Simulation summary

According to PBE, Au1 Co1 Zn2 (space group No. 123) (remark: without LO-TO splitting) has a highest zone-center phonon of 217 cm-1.